Q: What does PBEsol on HSE06 geometries give for N on O's site next to interstitial Cu in monoclinic HfO2 [P21/c] (charge +1, spin 1/2, on the O site with 3 Hf at a mean 2.08 Å, about C1 symmetry, nucleus: Hf with 6 O at 2.03 to 2.31 Å and 1 N at 2.09 Å, 3.19 Å from the atom with the most spin)?
A: The ∫(ρ↑ − ρ↓) dV over the atom's Voronoi cell is 0.008 electrons.